DFT results

Crystal	Space group	System	Functional	Frequency of the lowest Γ-point optical mode (negative values denote imaginary frequencies) [cm^-1]	Relative permittivity ε<sub>r</sub> (electronic contribution, averaged over directions)	n<sub>∞</sub> (orientational average)
K<sub>2</sub>PtSe<sub>2</sub>	Cmc2<sub>1</sub>	lattice fixed to that of K<sub>2</sub>PtS<sub>2</sub>	r2SCAN meta-GGA	20.62	5.521	2.350